Simulation summary

ωB97M-V//r2SCAN+rVV10 run on Si(100)-(2×1), with one H on each dimer atom, reaction Ge2H6 → GeH2(GeH3)* + H* (opening one of the surface's Si-Si bonds), 1.18 nm² cell (remark: not checked against measurements) finished: reaction energy from the separated reactants to the adsorbed products = -0.61 eV
DFT (r2SCAN) run on low-density amorphous InGaZnO4 (5.53 g/cm³), interstitial H (charge +1) (remark: not checked against measurements; a learned potential made the glass; without the cell's charged background, about 0.2 eV higher per unit of positive charge; with the core hole its sign may differ; some sites aren't minima in HSE06; some sites include a lasting rearrangement of the glass) finished: average over 32 defect sites of the mean initial-state O 1s core-level binding-energy shift of non-hydroxyl O atoms within 4 Å of the defect, relative to the same atoms without the defect = 0.09 eV, minimum over 32 defect sites of the mean initial-state O 1s core-level binding-energy shift of non-hydroxyl O atoms within 4 Å of the defect, relative to the same atoms without the defect = -0.15 eV, initial-state O 1s binding energy shift (averaged over non-hydroxyl O within 4 Å of the defect, relative to the same atoms in the defect-free structure, maximum of 32 sites) = 0.21 eV
transition-state theory on ωB97M-V//r2SCAN+rVV10 run on amorphous SiO2 with 4.1 OH/nm², reaction Ru(dmbd)(CO)3 → Ru(dmbd)(CO)2* + CO (Ru(dmbd)(CO)3 = tricarbonyl(2,3-dimethylbutadiene)ruthenium) at a full inhibitor layer of bis(dimethylamino)dimethylsilane (bound by SiMe2(NMe2)2 + H* → SiC4H12N* + C2H7N; 2.1 per nm²), A = 1.45 nm², P = 10 Pa (remark: not checked against measurements; one patch of a glass that a learned potential made; the slab has a lower form; with estimated vibrations) finished: decadic logarithm of the rate coefficient in s⁻¹ for reaction out of the adsorbed state at 250 °C = -7.2
transition-state theory on r2SCAN+rVV10 run on Ru (0001), bare, reaction TiCl4 → TiCl3* + Cl* at a full inhibitor layer of bis(dimethylamino)dimethylsilane (bound by SiMe2(NMe2)2 → SiC6H17N2* + ½ H2; 1.9 per nm²), A = 1.57 nm², P = 10 Pa (remark: not checked against measurements; from a constrained structure, not a true saddle; the adsorbed precursor is ionized, so this holds only at about one per cell; the inhibitors move aside, over an unknown barrier; the product can fall back, so it assumes a further step that takes 1 s; the rate leaves out the wait in a deeper state, so may be far too fast; the top may be a constrained point on the way into the layer; with estimated vibrations) finished: log10 of the net turnover frequency in s⁻¹ at 150 °C, neglecting competing reactions = 4.3, log10 of the net turnover frequency in s⁻¹ at 250 °C, neglecting competing reactions = 4.2, log10 of the net turnover frequency in s⁻¹ at 350 °C, neglecting competing reactions = 3.0
r2SCAN+rVV10 run on fluorinated monoclinic HfO2(-111), with 18.3 F per nm², C atom (bonded to 2 O and C) of intact adsorbed acetic acid, coverage 0.76 per nm² (remark: the surface is metastable, as it has a lower form; a bond of the surface opens) finished: smallest bond length d(C–O) = 1.24 Å, d_max(C–O) = 1.30 Å, carbon–carbon bond length = 1.48 Å, perpendicular height above the outermost heavy atom of the adsorbate-free substrate = 1.1 Å
scalar-relativistic ωB97M-V run on K + Ti system (two neutral atoms in free space), most stable electronic state found, E = 0 for the dissociated atoms (remark: not checked against measurements) finished: V(r = 1.1 Å) = 57.82 eV, V(r = 1.2 Å) = 39.73 eV, V(r = 1.3 Å) = 27.51 eV, V(r = 1.4 Å) = 19.02 eV, V(r = 1.5 Å) = 13.09 eV, V(r = 1.6 Å) = 8.992 eV
PBEsol ΔSCF on r2SCAN+rVV10 geometries run on bare (110)-oriented molybdenum surface, C atom (in C5MoO5; bonded to O and Mo, and to 3 Mo of the surface; one of 3 alike) of the adsorbed product of the step Mo(CO)6 → Mo(CO)5* + CO*, adsorbed at a surface density of 0.89 × 10¹⁴ per cm² (remark: not checked against measurements; the product may have lower forms) finished: C 1s core-level shift (work function of the adsorbate-free surface added) with respect to C bound to O and Mo in gaseous molybdenum hexacarbonyl = -3.83 eV